Crystal & System & Method & Quadrupole interaction constant eQV_zz/h for zirconium-91 [MHz] & EFG asymmetry parameter η & net unpaired spin inside the atomic Voronoi polyhedron [electrons] & Local s-channel spin population (PAW-sphere projection) [electrons] & p-projected spin magnetization within the atom's PAW sphere [electrons] & d-projected spin magnetization within the atom's PAW sphere [electrons] \\
\hline
m-zirconium oxide & Sr_Zr-N_O, charge +2, spin 1/2, on the O site with 3 Zr at a mean 2.09 Å, about C1 symmetry, nucleus: Zr with 7 O at 2.01 to 2.35 Å, 3.15 Å from the atom with the most spin & DFT-HSE06 & -38.5 & 0.49 & 0.009 & 0.002 & 0.001 & 0.005 \\